chalcopyrite CdSnAs₂, -1% biaxial strain in the (100) plane
functional: r2SCAN
energy relative to the unstrained cell: 1.288 meV/atom
mean in-plane stress, positive in tension: -0.733 GPa